r2SCAN+D3(BJ) predicts that HfPtSe2Te2 (space group P3m1) (using the TiPtSe2Te2 cell parameters) has a density of states within about 0.2 eV of the Fermi level of 0.135 states/eV per atom.

GGA-PBEsol predicts that LaZn2 (space group Imma) ((010)-plane biaxial strain: -1.5%) has a density of states within about 0.2 eV of the Fermi level of 0.768 states/eV per atom and an energy relative to the unstrained cell of 3.353 meV/atom.

HSE gives ZrZnPbAl (space group Pmmm) a density of states within about 0.2 eV of the Fermi level of 0.366 states/eV per atom.

TPSS gives Mg2Sc2Pt3 (space group R-3m) ((0001)-plane biaxial strain: -1.5%) a density of states within about 0.2 eV of the Fermi level of 0.526 states/eV per atom.

r²SCAN gives Nb3Al (space group P4/mmm) a density of states within about 0.2 eV of the Fermi level of 0.614 states/eV per atom, a shear modulus (Hill average) of 60.11 GPa, a Young's modulus (Hill average) of 160.8 GPa, an elastic constant C11 of 235.6 GPa, an elastic constant C12 of 143.0 GPa and an elastic constant C13 of 116.7 GPa.

GGA-PBEsol predicts that LaCoIrAsP (space group C222) has a density of states within about 0.2 eV of the Fermi level of 0.657 states/eV per atom, a shear modulus (Hill average) of 44.19 GPa, a Young's modulus (Hill average) of 118.7 GPa, a Poisson's ratio (Hill average) of 0.343, a longitudinal speed of sound in a polycrystal of 4.405 km/s and a transverse speed of sound in a polycrystal of 2.152 km/s.

HSEsol predicts that 1T-PdSe2 (-1% [1-100] uniaxial strain) has a density of states within about 0.2 eV of the Fermi level of 0.285 states/eV per atom, a mean Fermi velocity of 5.726 10⁵ m/s, an energy relative to the unstrained cell of 0.657 meV/atom and a uniaxial stress, positive in tension of -1.123 GPa.

GGA-PBEsol predicts that NaCdSi (space group P4/nmm) has a density of states within about 0.2 eV of the Fermi level of 0.357 states/eV per atom.

HSE predicts that NiCuAl2 (space group P4/mmm) has a density of states within about 0.2 eV of the Fermi level of 0.174 states/eV per atom and a mean Fermi velocity of 12.95 10⁵ m/s.

r²SCAN predicts that Ti6CuTe2 (space group P-62m) has a density of states within about 0.2 eV of the Fermi level of 0.584 states/eV per atom.

BEEF-vdW predicts that Zr6In2N (space group P4/mmm) has a density of states within about 0.2 eV of the Fermi level of 1.021 states/eV per atom.

PBEsol+D3(BJ) gives Cu2AsCl (space group P3m1) (at 3 GPa) a density of states within about 0.2 eV of the Fermi level of 0.323 states/eV per atom and a mean Fermi velocity of 5.649 10⁵ m/s.

r²SCAN predicts that Nb6V (space group C2/m) has a density of states within about 0.2 eV of the Fermi level of 1.503 states/eV per atom.

r²SCAN gives Al2TeS (space group P4/mmm) a density of states within about 0.2 eV of the Fermi level of 0.329 states/eV per atom and a mean Fermi velocity of 8.826 10⁵ m/s.

r²SCAN predicts that TiVSnS6 (space group R3) has a density of states within about 0.2 eV of the Fermi level of 0.311 states/eV per atom.

HISS gives Mg4Pt2PdAg (space group R-3m) a density of states within about 0.2 eV of the Fermi level of 0.261 states/eV per atom.

DFT-LDA gives TaNb3AsP3 (space group Cm) (at 15 GPa) a density of states within about 0.2 eV of the Fermi level of 0.133 states/eV per atom.

GGA-PBEsol predicts that SnGePb4 (space group Cm) ([010] axis strained by -3%, remaining dimensions unchanged) has a density of states within about 0.2 eV of the Fermi level of 0.210 states/eV per atom, an energy relative to the unstrained cell of 6.004 meV/atom and a uniaxial stress, positive in tension of -1.694 GPa.

GGA-PBEsol predicts that TiTa2Nb6 (space group P-31m) (using the TiTa2Mo6 cell parameters) has a density of states within about 0.2 eV of the Fermi level of 1.255 states/eV per atom.

GGA-PBEsol gives HfZrNi2Au (space group Cmmm) (under biaxial strain of +2% in the (001) plane, other dimensions fixed) (remark: doubtful) a density of states within about 0.2 eV of the Fermi level of 0.616 states/eV per atom.

HSE gives MnFeGe (space group Pmmn) ((001)-plane biaxial strain: +1.6%) a density of states within about 0.2 eV of the Fermi level of 0.390 states/eV per atom, a spin polarisation near the Fermi level of -9.23 % and a largest spin moment on one atom of 3.660 μB.

r²SCAN predicts that In4NSb3 (space group R3m) (at 6 GPa) has a density of states within about 0.2 eV of the Fermi level of 0.155 states/eV per atom.

GGA-PBEsol gives Hf3C2 (space group P4/mbm) (using the Hf3B2 cell parameters) a density of states within about 0.2 eV of the Fermi level of 0.730 states/eV per atom.

rSCAN gives PtPdNi2SiGe3 (space group Pm) ([001] axis strained by -2.4%, remaining dimensions unchanged) a density of states within about 0.2 eV of the Fermi level of 0.289 states/eV per atom.